Simulation summary

trigonal Sr2CoZnO2Se2 in P3m1, No. 156 by PBE0 => theoretical bandgap energy 3.32 eV
Sc2OS2 in P4/nmm, +3.6% biaxial strain in the (001) plane by DFT-HSE06 => theoretical bandgap energy 0.91 eV
SnGeS2Se2 in Cm, -1% biaxial strain in the (100) plane by DFT-r2SCAN => theoretical bandgap energy 0.63 eV
orthorhombic AgAuS in Ima2, No. 46, P1 order with 50% unlike pairs by rev-vdW-DF2 => theoretical bandgap energy 0.20 eV
Ba2ScBiN6 in P4/mmm, +0.8% uniaxial strain along [110] by HISS => theoretical bandgap energy 0.00 eV
Li2Ge2Se3 in C2/m by DFT-HSE06 => theoretical bandgap energy 1.40 eV
CaTl2CdF6 in P4/mmm, at 3 GPa by DFT-HSE06 => theoretical bandgap energy 5.46 eV
LaYAl2O6 in P4/mmm by AM05 => theoretical bandgap energy 3.10 eV
monoclinic ordered AgIn0.5Ga0.5Se0.5Te1.5 in Cm, No. 8, Cm order with 67% unlike pairs by DFT-HSE06 => theoretical bandgap energy 0.56 eV
ThSeF2 in Pmmn by DFT-HSE06 => theoretical bandgap energy 3.45 eV
trigonal Mn2GeBr6 in P-31m, No. 162, P-31m order with 33% unlike pairs by revM06 => theoretical bandgap energy 5.22 eV
Ca5Bi2O2 in P4/mmm, +1.2% biaxial strain in the (001) plane by evGW0@r2SCAN => theoretical bandgap energy 2.23 eV